Computed values

C6ON2S4F in Cmc21 by HSE → calculated least direct gap 0.05 eV
URuS3 in Pnma by r²SCAN shifted to the HSE06 gap → refractive index at long wavelengths 3.74, electronic permittivity 14.0, refractive index at 589 nm 4.36, birefringence at long wavelengths 0.220, birefringence at 589 nm 1.322, onset of direct absorption at 1 per μm 1.61 eV
Rb2LiTiSb2 in Ibam by r²SCAN+rVV10 → electrons per atom (filled shells, Rb 4p) 6.0, band centre from the valence band top (filled shells, Rb 4p) -12.13 eV, electrons per atom (filled shells, Ti 3d) 2.8, band centre from the valence band top (filled shells, Ti 3d) -1.08 eV, electrons per atom (filled shells, Sb 5s) 1.7, band centre from the valence band top (filled shells, Sb 5s) -8.49 eV
Pd7Pt3Cu2 in P2/m by r²SCAN → net magnetic moment 0.14 μB per atom
Zr3ZnC in Cmmm by r²SCAN → mean Bader basin volume (Zr) 16.8 Å³, mean Bader basin volume (Zn) 25.6 Å³, mean Bader basin volume (C) 15.0 Å³
CsGaPu2Cl8 in P2/m by r²SCAN+rVV10 → sizes of spin moments (with spin-orbit coupling, Pu) 4.62 μB, net spin moment (with spin-orbit coupling) 9.70 μB per formula unit
MgSb4Se7 in C2/m by HSE → calculated band gap 0.73 eV
Ca2Ag3 in R-3m by r²SCAN → interband ε2 (3 eV) 3.3, interband ε2 (5 eV) 3.7
C15H16N2O3 in P-1 by r²SCAN+rVV10 → electron mass (at 4° from a) 2.7 m_e, electron mass (at 24° from b) 7.3 m_e, electron mass (at 14° from [111]) 38 m_e
infinite-layer SrCuO2 in P4/mmm by r²SCAN → elastic constant (C11) 271 GPa, elastic constant (C12) 130 GPa, elastic constant (C13) 48.3 GPa, elastic constant (C33) 181 GPa, elastic constant (C44) 55.2 GPa, elastic constant (C66) 114 GPa
Mg3AgAu5 in P63/mcm by r²SCAN → mean Bader charge (Mg) 1.63 e, mean Bader charge (Ag) -0.10 e, mean Bader charge (Au) -0.96 e
AuAsTe2 in P4/mmm by r²SCAN+rVV10 → volume 24.2 Å³ per atom